{"formula": "CNZr2", "sg": "P4/mmm, no. 123", "xc": "r2SCAN meta-GGA", "minimum over directions of the r2SCAN phonon-limited resistivity ρ at 300 K [μΩ·cm]": 12.82, "r2SCAN electrical resistivity anisotropy ratio (max/min)": 1.19, "Ziman resistivity ρe-ph at T = 77 K [μΩ·cm]": 1.02, "phonon-limited (1/ρ)(dρ/dT) at T = 300 K from r2SCAN [% per K]": 0.47, "r2SCAN Drude scattering time τ at 300 K [fs]": 8.9, "r2SCAN plasma frequency [eV]": 6.18}